Calculated properties

crystal; symmetry; method; remark; enthalpy of mixing ΔH_mix from the P2/c end members HfCl2Br2 and HfCl2I2 [meV atom⁻¹]
Hf2Cl4IBr3; P1, No. 1; HSEsol; doubtful: it includes the strain energy of another functional's geometry; 0.743